Simulation summary

formula & symmetry & system & theory & ionization energy [eV] \\
\hline
monoclinic Ba$_{3}$SnSi$_{3}$Se (010) surface & Cc, #9 & - & r2SCAN+rVV10 & 3.31 \\
orthorhombic MgCdS$_{2}$ (magnesium cadmium sulfide) & Pna2$_{1}$, #33 & (120) slab & r2SCAN+rVV10 & 6.47 \\
triclinic Cs$_{2}$Ni$_{5}$Al$_{2}$V$_{2}$O$_{14}$ (001) surface & P$\bar{1}$, #2 & - & r2SCAN+U+rVV10 & 3.30 \\
monoclinic Rb$_{2}$TiO$_{2}$(OH)$_{2}$ (011) surface & C2/c, #15 & - & r2SCAN & 4.68 \\